Calculated properties

Q: What does r2SCAN-D4//ωB97X-D3(BJ) give for the gas-phase ligand exchange Rh(hfac)(CO)2 + SiH(CH3)3 → RhH(CO)2 + Si(CH3)3(OC(CF3)(CHC(CF3)(O))) (hfac: hexafluoroacetylacetonate) (remark: not checked against measurements; the saddle lies below the separated products)?
A: The enthalpy of activation at 298 K (singlet pathway, from separated reactants) is 98.8 kJ/mol.